Computed values

Crystal, Space group, System, Theory, Remark, Result
Y3Cu2Al, "P4/mmm, no. 123", -, LDA, -, density of states within about 0.2 eV of the Fermi level 0.638 states/eV per atom
Co3Al4, "R3m, no. 160", "(11-20) face, 6.8 Å film", HISS, -, density of states within about 0.2 eV of the Fermi level 0.209 states/eV per atom; spin polarisation near the Fermi level 1.55 %; largest spin moment on one atom 2.007 μB
HfSb2, Pnnm, "(010) surface, 3.7 Å film", r2SCAN, -, density of states within about 0.2 eV of the Fermi level 0.672 states/eV per atom
SrIr2Si2, "P4/nmm, no. 129", "(100) face, 4.1 Å film", PBEsol, doubtful, density of states within about 0.2 eV of the Fermi level 0.371 states/eV per atom
MoIrAl, "Imma, no. 74", "(100) face, 13.7 Å film", optB86b-vdW, -, density of states within about 0.2 eV of the Fermi level 0.651 states/eV per atom
VO, P4/nmm, "(001) surface, 17.9 Å film", r2SCAN, -, density of states within about 0.2 eV of the Fermi level 0.790 states/eV per atom
MgPd8, "I4/mmm, no. 139", -, LDA, -, density of states within about 0.2 eV of the Fermi level 1.248 states/eV per atom
NiSeS, R-3m, -, LDA, -, density of states within about 0.2 eV of the Fermi level 0.469 states/eV per atom
Hf2TaS5Te, Cm, -, r2SCAN+D3(BJ), -, density of states within about 0.2 eV of the Fermi level 0.316 states/eV per atom
BaPdAg2In4, "R-3m, no. 166", "(10-10) face, 5.4 Å film", HSEsol, -, density of states within about 0.2 eV of the Fermi level 0.369 states/eV per atom
ScPd2Sn, "P63/mmc, no. 194", "(10-10) face, 3.9 Å film", HSE06, -, density of states within about 0.2 eV of the Fermi level 0.417 states/eV per atom
Ca2La3Ir2, C2/m, "(110) surface, 3.7 Å film", r2SCAN, -, density of states within about 0.2 eV of the Fermi level 0.885 states/eV per atom